Computed values

At the r2SCAN+D3(BJ) level, O₂BrF [#9] (P = 2 GPa) shows a calculated band gap of 2.78 eV.

According to GGA-PBEsol, Cs₃H₂F [#71] has an extinction coefficient at 193 nm of 0.660.